DFT results

According to DFT-PBEsol, CoNiPtCu4 [C2/c] has a mean Pt–neighbor distance (12 nearest neighbors) of 2.561 Å and a mean Ni–neighbor distance (12 nearest neighbors) of 2.549 Å.
At the DFT-r2SCAN level, MnPd3Pt2 [C2] (remark: not the ground state) shows a mean Pt–neighbor distance (12 nearest neighbors) of 2.767 Å and a mean Pd–neighbor distance (12 nearest neighbors) of 2.769 Å.
According to DFT-PBEsol, FeNi5Pt [Imm2] has a mean Pt–neighbor distance (12 nearest neighbors) of 2.583 Å.
At the DFT-r2SCAN level, NiPt3TiSi3 [Cmm2] shows a mean Pt–neighbor distance (12 nearest neighbors) of 2.727 Å.
At the DFT-r2SCAN level, Ni3PtPd3Al [C2/c] shows a mean Pt–neighbor distance (12 nearest neighbors) of 2.661 Å and a mean Ni–neighbor distance (12 nearest neighbors) of 2.656 Å.
At the DFT-r2SCAN level, Ti3Ru3Ir2PtSn3 [Imm2] shows a mean Pt–neighbor distance (12 nearest neighbors) of 2.838 Å.